(100) surface of TiN, initially bare, with 8.4 chlorine atoms added per square nanometer, recoil ejection of Cl from the surface, PKA: outermost Cl with 1 Cl–Ti bond to the surface, direction: outward normal, cell: 0.71 nm², temperature: 0 K | DFT-r2SCAN | length of its Cl-Ti bond to the surface (before the kick): 2.21 Å | Bader charge of the kicked Cl (before the kick): -0.49 e | mean Bader charge of the Ti bonded to it (before the kick): 1.93 e